[DFT (r2SCAN)] Zn4AgY5 in #123: permittivity at 633 nm (ε1) = 0.74, permittivity at 633 nm (ε2) = 15
[DFT (r2SCAN)] Nb4BC2 in #63: permittivity at 633 nm (ε1) = -1.2, permittivity at 633 nm (ε2) = 24
[DFT (r2SCAN)] Ga7Zn2Mg in #65: permittivity at 633 nm (ε1) = -38, permittivity at 633 nm (ε2) = 44
[r2SCAN+rVV10] Y6Ge2PTe3 in C2/m: permittivity at 633 nm (ε1) = 7.0, permittivity at 633 nm (ε2) = 10
[DFT (r2SCAN)] GaY8Ge5 in #82: permittivity at 633 nm (ε1) = 2.6, permittivity at 633 nm (ε2) = 15
[DFT (r2SCAN)] ZnRhYGe2 in #119: permittivity at 633 nm (ε1) = -0.86, permittivity at 633 nm (ε2) = 20
[DFT (r2SCAN)] AuRh2Hf2 in #127: permittivity at 633 nm (ε1) = 1.7, permittivity at 633 nm (ε2) = 17
[DFT (r2SCAN)] Cu2InGe in P21/m: permittivity at 633 nm (ε1) = -16, permittivity at 633 nm (ε2) = 24
[DFT (r2SCAN)] Ga4Nb2Hf in #139: permittivity at 633 nm (ε1) = 3.3, permittivity at 633 nm (ε2) = 19
[DFT (r2SCAN)] La2NiAg3 in Pmm2: permittivity at 633 nm (ε1) = -5.1, permittivity at 633 nm (ε2) = 13
[DFT (r2SCAN)] IrRhHf2Ge2 in #26: permittivity at 633 nm (ε1) = 7.9, permittivity at 633 nm (ε2) = 22
[DFT (r2SCAN)] Cu2AgGeSe4 in #121: permittivity at 633 nm (ε1) = 5.9, permittivity at 633 nm (ε2) = 4.7
[DFT (r2SCAN)] Au3Pt3Zr2 in #155: permittivity at 633 nm (ε1) = 8.6, permittivity at 633 nm (ε2) = 23
[DFT (r2SCAN)] Ru5NiTa6 in #71: permittivity at 633 nm (ε1) = 4.6, permittivity at 633 nm (ε2) = 24
[DFT (r2SCAN)] Be3AuRh2 in #123: permittivity at 633 nm (ε1) = -1.7, permittivity at 633 nm (ε2) = 18
[DFT (r2SCAN)] Pt3SmB in #99: permittivity at 633 nm (ε1) = 2.6, permittivity at 633 nm (ε2) = 37
[DFT (r2SCAN)] Zr4CoBi2 in I4/mcm: permittivity at 633 nm (ε1) = 7.9, permittivity at 633 nm (ε2) = 20
[DFT (r2SCAN)] In9Sc2Sr3 in #71: permittivity at 633 nm (ε1) = 1.4, permittivity at 633 nm (ε2) = 24
[DFT (r2SCAN)] Zn2Mg6Sr in #123: permittivity at 633 nm (ε1) = -21, permittivity at 633 nm (ε2) = 18
[DFT (r2SCAN)] ZnMg2BaGe in #107: permittivity at 633 nm (ε1) = -3.9, permittivity at 633 nm (ε2) = 24
[DFT (r2SCAN)] Ga3Rh4Mn in #47: permittivity at 633 nm (ε1) = 3.7, permittivity at 633 nm (ε2) = 18
[DFT (r2SCAN)] In8Ni6Mg in #148: permittivity at 633 nm (ε1) = 4.6, permittivity at 633 nm (ε2) = 19
[r2SCAN+rVV10] YLaPTe in #160: permittivity at 633 nm (ε1) = 6.1, permittivity at 633 nm (ε2) = 6.4
[r2SCAN+rVV10] Bi4In2CaBa2 in #12: permittivity at 633 nm (ε1) = 8.9, permittivity at 633 nm (ε2) = 15